We ran hybrid DFT (HSE06) on Ti2CuAu3In2 (P-4m2) and found that its largest site-resolved magnetic moment is 0.98 Bohr magnetons and its Js is 0.00 T.
When La2IrO4 (I4/mmm) is calculated with DFT (r2SCAN) (remark: the magnetic order is undecided), the largest site-resolved magnetic moment is 0.51 Bohr magnetons, the Js is 0.11 T, the magnitude of the spin polarization at the Fermi level is 91 % and the lowest energy among non-FM spin configurations, referenced to FM is -0.1 meV per magnetic atom.